Simulation summary

compound	symmetry	case	method	remark	E_form (E_F at midgap) [eV]
Ba2BiSbO6	C2/m	O vacancy, site 4i at 0.27 0 0.21, in the growth that favours it most	r2SCAN with HSE06 band edges	-	1.26
sulvanite-type copper vanadium selenide	-	arsenic substituting for selenium, in the growth regime where the defect forms most readily	r2SCAN with HSE06 band edges	further charges may be stable	0.62
cubic calcium gold antimonide Ca2AuSb	Fm-3m, No. 225	carbon substituting for antimony, in the growth regime where the defect forms most readily	r2SCAN+rVV10 with HSE06 band edges	-	3.56
tetragonal NdBi2O4I	P4/mmm, No. 123	lead substituting for bismuth, in the growth regime where the defect forms most readily	r2SCAN with HSE06 band edges	-	0.40